{"compound": "monoclinic hafnium oxide", "space_group": "P21/c", "system": "substitutional Lu on the Hf site, overall spin moment 2 μB when the defect charge is +1, 1 μB when it is 0", "method": "HISS", "remark": "the same atoms are lower as another defect; the host also self-traps holes; such values missed their lab check", "vertical photoionization energy (hole release from charge +1) [eV]": 2.08}